With binary-encounter-Bethe (BEB) theory on Hartree-Fock orbitals with an ωB97M-V threshold, we obtain for gaseous W(CO)4(thf) (name: tetracarbonyl(tetrahydrofuran)tungsten) (remark: not checked against measurements) an electron-impact total ionization cross section (TICS) at 8 eV of 0.303 Å², an electron-impact total ionization cross section (TICS) at 10 eV of 1.65 Å², an electron-impact total ionization cross section (TICS) at 12 eV of 2.85 Å², an electron-impact total ionization cross section (TICS) at 15 eV of 4.41 Å², an electron-impact total ionization cross section (TICS) at 20 eV of 8.72 Å² and an electron-impact total ionization cross section (TICS) at 30 eV of 16.9 Å².
Calculations on the band of the bend of OH bonded to Si (mixed with the Si-O stretch of OH bonded to Si; 2 modes per cell) at the reacting site before the step O-SiMe3* + InMe3 → O-InMe2* + SiMe4 (earlier: SiMe3(NMe2) binds at O-H and loses NMe2 as HNMe2) on α-cristobalite SiO2(101) with 4.9 single silanols per nm² (1.6 nm² cell) with rev-vdW-DF2 (remark: not checked against measurements) yield an IR band intensity per simulation cell (electric field along the surface normal) of 210 km/mol.
Calculations on a Zn atom (neighbours O at 1.90, 2.07 and 2.08 Å; H at 1.57 Å; nearest metal In at 3.07 Å; 1.57 Å from the defect) at an O vacancy holding one H (charge -1; as H on metal; the missing O was bonded to 3 In and 1 Zn; nearest metals In at 2.0 Å, In at 2.0 Å, Zn at 2.3 Å, In at 2.7 Å and Zn at 3.2 Å) in amorphous multicomponent oxide with In, Ga and Zn cations in a mole ratio of 4:2:3 with HSE06 on r2SCAN geometries (remark: such values missed their lab check; a learned potential made the glass; it may ionize in a larger cell; metals trap two of the electrons, and in HSE06 such forms are almost never as stable as charge +1; the sign means little, as η is near 1) yield a ⁶⁷Zn C_Q of 32.5 MHz and an electric field gradient asymmetry parameter of 0.95.
Calculations on the loss of one H atom from adsorbed CH3CH2I to the Mo(110) surface, leaving CH3CHI* and H*, at an oxygen precoverage of 10.7 atoms per nm² (1.12 nm² cell) with r2SCAN+rVV10//rev-vdW-DF2 (remark: the same calculation in rev-vdW-DF2 missed its lab check on clean surfaces' barriers; the layer rearranges into a higher form than its reference, and a lower one may exist; an adsorbed state may be short-lived; the layer rearranges into a lower form than its reference; the layer has a lower arrangement that the search missed; further bonds break past the saddle) yield a transition-state energy relative to the separately adsorbed products of 0.96 eV.
Calculations on the etch step (*N)2(*NH)SiF + FNO(g) → (*N)2SiF2 + *NH(NO) (FNO breaking the Si-N back bond (to *NH)) on β-Si3N4(0001) with 6.0 × 10¹⁴ F/cm² and 6.0 × 10¹⁴ NH/cm² (1.50 nm² cell) with transition-state theory on HSE06-D3(BJ)//r2SCAN+rVV10 with a CCSD(T) cluster correction (remark: r2SCAN+rVV10 missed its lab check on barriers; a lower path may exist; this method's largest rise lies between other states) yield a log10 of the forward rate per vacant site (s⁻¹) from the gas at a reactant partial pressure of 1 Torr and 25 °C of -16.7, a log10 of the forward rate per vacant site (s⁻¹) from the gas at a reactant partial pressure of 1 Torr and 250 °C of -9.4, a log10 of the forward rate per vacant site (s⁻¹) from the gas at a reactant partial pressure of 1 Torr and 600 °C of -5.4, a log10(k/s⁻¹) for barrier crossing from the adsorbed state at 25 °C of -10.2, a log10(k/s⁻¹) for barrier crossing from the adsorbed state at 250 °C of -1.5 and a log10(k/s⁻¹) for barrier crossing from the adsorbed state at 600 °C of 3.2.
With HSE06 ΔSCF, we obtain for an O atom (bonded to 3 Al at 1.76 to 1.87 Å; 4.9 Å into the amorphous Al2O3 from the interface) in a stack of o-HfO2(100) on a-Al2O3 (remark: atoms' shifts narrowly missed their lab check; one small model of the interface) an O 1s CLS vs. mean BE inside a-Al2O3 of -0.49 eV.
Calculations on In on Si's site next to interstitial Ni in diamond cubic Si (Fd-3m) (in its lowest form at each charge) with HSE06 yield a relaxation volume (charge state +1, electron reservoir at the VBM) of 17.3 Å^3, a ΔV_rel (q = +1, EF = EC) of 14.5 Å^3, a minimum dE_f/dε over defect orientations for biaxial tensile strain in the (001) plane, q = +1, EF at the VBM of -175 meV/%, a (dE_f/dε_∥)_max over orientations, (001) biaxial strain, tension positive, q = +1, EF = E_VBM of -49 meV/%, a minimum ∂E_form/∂ε over orientations, uniaxial tension along [110] with lateral relaxation, charge state +1, Fermi level at Ev of -108 meV/% and a formation energy change per unit tensile strain under [110] uniaxial stress, highest value over orientations, q = +1, EF at the valence band maximum of 62 meV/%.
With r2SCAN, we obtain for an In atom (neighbours O at 2.09, 2.12, 2.20, 2.22 and 2.44 Å; nearest metal In at 3.17 Å; 4.61 Å from the defect) at an O vacancy holding one H (charge 0; as H on metal; the missing O was bonded to 2 Ga and 1 Zn; nearest metals Zn at 1.8 Å, Ga at 2.0 Å, Ga at 2.8 Å, Ga at 3.7 Å and Ga at 4.0 Å) in underdense amorphous InGaZnO4 of density 5.24 g/cm³ (remark: not checked against measurements; a learned potential made the glass; this method's Ga and In couplings were 30 to 70% too small in two measured radicals; the isotropic part lacks core polarization; this form is never the stable one in HSE06) an A_iso(¹¹⁵In) of 55.0 MHz, a smallest-magnitude eigenvalue of the In-115 hyperfine matrix of 54.7 MHz, a ¹¹⁵In A-tensor principal value (middle by absolute value) of 54.8 MHz and a ¹¹⁵In hyperfine coupling tensor principal component (largest in magnitude) of 55.5 MHz.
With RPBE//rev-vdW-DF2, we obtain for the decomposition of SiClI* into SiCl* and I* over Ni/Si-terminated NiSi(010) (lattice constants ordered b < a < c) an activation energy from the adsorbed reactant of 0.25 eV.
With RPBE//rev-vdW-DF2, we obtain for the CO-covered Al/Cu-terminated η2-CuAl(001) surface (axes b < c < a) (1.23 nm² cell) (remark: not checked against measurements) an average adsorption energy per adsorbate at a coverage of 0.8 nm⁻² (negative if bound) of -0.46 eV, an average adsorption energy per adsorbate at a coverage of 4.1 nm⁻² (negative if bound) of -0.37 eV, an average adsorption energy per adsorbate at a coverage of 5.7 nm⁻² (negative if bound) of -0.37 eV, an average adsorption energy per adsorbate at a coverage of 8.1 nm⁻² (negative if bound) of -0.33 eV, an average adsorption energy per adsorbate at a coverage of 9.7 nm⁻² (negative if bound) of -0.29 eV and an average adsorption energy per adsorbate at a coverage of 12.2 nm⁻² (negative if bound) of -0.12 eV.
With PBE0-D3(BJ)/SMD//B3LYP-D4, we obtain for aqueous Si-O scission with HF as the etching species (Si(OH)3-OSi(OH)3 cluster for SiO2) (1 further explicit water, etchant at 1 mol/L, associative path) (remark: this method missed its lab check) a free energy of the pre-reaction complex with respect to the isolated reactants at 25 °C of 14.8 kJ mol⁻¹, a relative Gibbs energy of TS1 (Si-F bond forming and H transfer, 25 °C, separated reactants taken as zero) of 67.9 kJ mol⁻¹, a Gibbs energy change from the separated reactants to the first intermediate (adduct) at 25 °C of 35.4 kJ mol⁻¹, a TS2 free energy referenced to the free reactants (H-transfer step, T = 25 °C) of 36.3 kJ mol⁻¹, a ΔG of the second intermediate vs. separated reactants (adduct, 25 °C) of 25.2 kJ mol⁻¹ and a Gibbs free energy change at 25 °C from the separated reactants to the third transition state (2 H transfers) of 59.7 kJ mol⁻¹.
Calculations on H migration at Ru(10-11) (toward the bulk) (1.5 H atoms/nm², from its most stable site up to 2.15 Å deep to that 2.15 to 4.3 Å deep) with rev-vdW-DF2 (remark: this method missed its lab check) yield an overall energy barrier without zero-point correction of 0.37 eV, a ZPE-corrected barrier minus uncorrected barrier of 0.05 eV and a rate prefactor ν at 300 °C of 8.6e+12 s⁻¹.